{"formula": "ordered Sn0.25Ge0.75Se0.75Te0.25", "sg": "Pm, monoclinic", "xc": "HSE06@PBE", "computed VBM–CBM gap [eV]": 0.90}
{"formula": "Cu2CoSnSe4", "sg": "I-42m", "case": "-1.2% biaxial strain in the (110) plane", "xc": "PBEsol", "total magnetic moment per atom [Bohr magnetons per atom]": 0.30}